a (112̄0)-oriented Rh₂Co₃ surface (R3̄m, #166) (10.3 Å thick layer) was studied in r²SCAN, where its density of states within about 0.2 eV of the Fermi level equals 0.992 states/eV per atom, its spin polarisation near the Fermi level equals -51.76 % and its largest spin moment on one atom equals 2.213 μB.
Within MACE-MPA-0 (machine-learned potential), a V_Sb (q = 0) center in K₂LiSb (Cmcm, #63) (relative to the pure elements, supercell of 32 atoms) is found to have a formation energy of 2.46 eV.
Within r²SCAN, NaScS₂ (R3̄m, #166) is found to have a volume of 20.1 Å³ per atom.
A Ptᵢ (q = 0) center in Pt₂NiCuAl₆ (P3m1, #156) (relative to the pure elements, supercell of 30 atoms) was studied in HSE (remark: doubtful: it includes the strain energy of another functional's geometry), where its formation energy equals -1.97 eV.
Within r2SCAN+SOC, Ca₄In₃ (R3̄, #148) is found to have a density of states within about 0.4 eV of the Fermi level of 0.474 states/eV per atom.
Within PET-MAD-S 1.6+D3(BJ) (machine-learned potential), Te2As2Se (R-3m) is found to have a lowest optical phonon at the zone centre (negative if imaginary) of 36.23 cm⁻¹.
A Sb_Pt (q = 0) center in Ca₂Pt₃Sb (R3̄m, #166) (24-atom simulation cell) was studied in MS2, where its density of states within about 0.4 eV of the Fermi level equals 0.391 states/eV per atom.
a (112̄0)-oriented Zr₃Ta₂AlC₂ surface (P3m1, #156) (6.3 Å thick layer) was studied in r²SCAN, where its density of states within about 0.2 eV of the Fermi level equals 0.665 states/eV per atom.
Within BEEF-vdW, a Zn_Ga center (next to 4 Sb) in Ga₆AsSb₅ (C2, #5) (substituted fraction x = 1/24) (remark: doubtful: it includes the strain energy of another functional's geometry) is found to have a substitution energy of 0.44 eV.
a (100)-oriented AuAg₄Al surface (Cmmm, #65) (7.8 Å thick layer) was studied in mBEEF (remark: doubtful: it includes the strain energy of another functional's geometry), where its surface energy equals 0.92 J/m².
Within r2SCAN+rVV10, CoCuF₆ (C2/m, #12) is found to have a largest spin moment on one atom of 3.226 μB.
Within GGA-PBEsol, Mn substituting for Cu in Cu2ZnSnSe4 (I-42m) (1 in 8) is found to have a lattice constant a of 5.709 Å, a lattice constant c of 11.33 Å, a mean distance from the doped site to its 4 nearest neighbours of 2.471 Å and a change in volume per atom of 1.592 %.
Pd₆AlCd (P4/mmm, #123) was studied in r²SCAN, where its volume equals 15.3 Å³ per atom.
Within r2SCAN+SOC, an Ag_Zn center in LaZnSi (P6̄m2, #187) (substituted fraction x = 1/8) is found to have a density of states within about 0.4 eV of the Fermi level of 0.594 states/eV per atom.
A Ni_Mg center (site 1 of 2) in clinoenstatite-type magnesium metagermanate (substituted fraction x = 1/8) was studied in r²SCAN, where its substitution energy equals 3.90 eV.
Within r2SCAN+D3(BJ), a V_Sc (q = 0) center (site 3 of 6) in YSc₆GaN₈ (Pmm2, #25) (relative to the pure elements, supercell of 32 atoms) (remark: doubtful: it includes the strain energy of another functional's geometry) is found to have a formation energy of 9.86 eV.
A C_As center in Ba₂CdAsBi (Cmc2₁, #36) (substituted fraction x = 1/6) was studied in r2SCAN+D3(BJ), where its substitution energy equals 5.00 eV.
Within optB88-vdW, a (101)-oriented Hf₂Ge surface (I4/mcm, #140) (10.2 Å thick layer) is found to have a work function of 3.84 eV.
Within GGA-PBEsol, In₃Ga₂P₃Sb₂ (F222, #22) (remark: doubtful: it relaxed to a cell whose proportions differ from the given one's by over 8%) is found to have a volume of 26.6 Å³ per atom.
Within r²SCAN, CaLa₂Ir (R3̄m, #166) (remark: without LO-TO splitting) is found to have a highest zone-center phonon frequency of 134 cm⁻¹.
Within rev-vdW-DF2, an Ag_Hf center in dihafnium silicide (I4/mcm, #140) (substituted fraction x = 1/16) is found to have a density of states within about 0.4 eV of the Fermi level of 0.587 states/eV per atom.
a (112̄0)-oriented Mg₄IrPdIn₂ surface (P6̄m2, #187) (6.9 Å thick layer) was studied in GGA-PBEsol, where its surface energy equals 1.08 J/m².
Within HSE03, Nb₃In (Pm3̄n, #223) is found to have a density of states within about 0.4 eV of the Fermi level of 1.127 states/eV per atom.
a (010)-oriented Ga₂SSeTe surface (Cc, #9) (10.3 Å thick layer) was studied in GGA-PBEsol, where its surface energy equals 0.55 J/m².
A Hf_Ti (q = 0) center (site 1 of 4) in HfZrTi₄N₆ (P3m1, #156) (48-atom simulation cell) was studied in SOGGA, where its density of states within about 0.4 eV of the Fermi level equals 0.390 states/eV per atom.
Within r²SCAN, a Hᵢ (q = 0) center in LiCaUF₈ (I4̄, #82) (relative to the pure elements, supercell of 33 atoms) is found to have a formation energy of -0.67 eV.
A V_S (q = 0) center (site 3 of 5) in ordered Hf₀.₂Ti₀.₈S₂ (P3̄m1, #164) (relative to the pure elements, supercell of 45 atoms) was studied in rVV10, where its formation energy equals 2.10 eV.
The (010) surface of BaIn2Ga (Amm2) (7.6 Å film) was studied in r²SCAN, where its density of states within about 0.2 eV of the Fermi level equals 0.593 states/eV per atom.
A neutral Si interstitial in Ge3Si2 (Imm2) (30-atom cell) was studied in r²SCAN, where its largest shift of a host atom equals 2.298 Å.
a (110)-oriented Ti₂V₂GaS₈ surface (Imm2, #44) (9.7 Å thick layer) was studied in HSE, where its ionization potential equals 5.92 eV.
Within HSE06+D3, an isolated sheet of In₈TeS₂Se₅ (Pm, #6) (1L) is found to have a computed smallest direct gap of 2.352 eV.
Within GGA-PBEsol, an Y_Sc (q = 0) center (site 2 of 3) in YSc₅S₆ (C2/m, #12) (relative to the pure elements, supercell of 36 atoms) is found to have a formation energy of -0.17 eV.